{"formula": "amorphous InGaZnO4", "case": "In atom (bonded to 6 O; 3.94 Å from the defect) at an O vacancy (charge 0; the missing O was bonded to 3 In and 1 Zn; nearest metals In at 1.7 Å, Zn at 1.7 Å, In at 2.3 Å, In at 2.6 Å and Ga at 3.6 Å)", "xc": "r²SCAN", "remark": "such values missed their lab check, which had only other elements; a learned potential made the glass; the sign means little, as η is near 1", "¹¹⁵In NMR quadrupolar coupling parameter C_Q [MHz]": 315, "EFG asymmetry parameter η": 0.95}